Cu$_2$Ni (Immm), (010) slab, 10.6 Å thick layer; PET-OMat-S (machine-learned potential); γ$_{surf}$ 1.91 J m-2